Simulation summary

| compound | symmetry | system | theory | remark | surface energy γ [J m-2] |
|---|---|---|---|---|---|
| CoPd | P-6m2, No. 187 | (11-20) face, thickness t = 9.3 Å | MACE-MPA-0 (machine-learned potential) | - | 1.61 |
| Si3C | R3m, No. 160 | (11-20) face, thickness t = 9.9 Å | DFT (LDA) | doubtful: it includes the strain energy of another functional's geometry | 1.08 |
| lanthanum aluminate (LaAlO3) | I4/mcm, No. 140 | (100) face, thickness t = 5.4 Å | DFT (LDA) | - | 1.55 |
| Ge7C | Cm, No. 8 | (010) face, thickness t = 3.8 Å | DFT-PBEsol | - | 0.72 |